Mg3Pb3Se5Te (P3m1), on the lattice of Mg3Cd3Se5Te by PBEsol => hole mass (harmonic mean over directions) 0.717 m_e
tetragonal SrZrO3 (I4/mcm) by GLLB-SC (remark: doubtful) => hole mass (harmonic mean over directions) 3.021 m_e
AgAlSiTe4 (#82), +2.4% uniaxial strain along [001] by LAK (remark: doubtful) => hole mass (harmonic mean over directions) 0.388 m_e
anatase-type SnO2 by PBEsol (remark: doubtful) => hole mass (harmonic mean over directions) 3.319 m_e
C14H12N2O4 (P-1) by LDA (remark: doubtful) => hole mass (harmonic mean over directions) 5.069 m_e
MgZnO2 (#156), -3% uniaxial strain along [11-20] by rSCAN (remark: doubtful) => hole mass (harmonic mean over directions) 0.876 m_e
COS (R3m), -1% biaxial strain in the (10-10) plane by r2SCAN+D3(BJ) (remark: doubtful) => hole mass (harmonic mean over directions) 3.559 m_e
RbMgP (#129) by TASK => hole mass (harmonic mean over directions) 0.859 m_e
NaAc2FeO6 (Fm-3m) by BEEF-vdW (remark: not the ground state; doubtful) => hole mass (harmonic mean over directions) 2.403 m_e
CaZnGe2O6 (R-3) by PBEsol (remark: doubtful) => hole mass (harmonic mean over directions) 2.162 m_e
C13H12Cl2N2OZn (#2) by vdW-DF-cx (remark: doubtful) => hole mass (harmonic mean over directions) 7.492 m_e
C2H3N (#14) by r2SCAN+D3(BJ)-ATM (remark: doubtful) => hole mass (harmonic mean over directions) 5.835 m_e